{"formula": "InAl2PAs2", "sg": "#119", "xc": "PET-OMat-S (machine-learned potential)", "elastic constant C44 [GPa]": 45.10, "polycrystalline Poisson's ratio ν (Hill average)": 0.270, "empirical Vickers hardness estimate [GPa]": 5.285, "longitudinal sound velocity vl (polycrystalline) [km s⁻¹]": 5.290, "polycrystalline transverse sound velocity [km s⁻¹]": 2.969, "θD from the mean sound velocity [K]": 339.3}
{"formula": "Fe4Ga4SiGe", "sg": "#12", "xc": "HSE", "remark": "not the ground state; doubtful: the reference from which the result counts may be unsound", "alloy formation enthalpy from the P-3m1 parent compounds Fe2Ga2Ge and Fe2Ga2Si [meV/atom]": -208.0}